Formula & Symmetry & System & Method & Remark & γ$_{surf}$ [J/m²] \\
\hline
Ca3Mg2In2 & Immm & (010) surface, 10.0 Å film & mBEEF & doubtful: it includes the strain energy of another functional's geometry & 0.79 \\
Y3Se2 & R-3c & (10-11) surface, 5.7 Å film & GGA-PBEsol & - & 0.88 \\
NbTe$_4$ & P4/mcc & (100) facet, t$_{film}$ = 6.5 Å & AM05 & - & 0.12 \\
NiBaGe & Pnma & (010) facet, t$_{film}$ = 4.2 Å & vdW-DF2 & - & 0.76 \\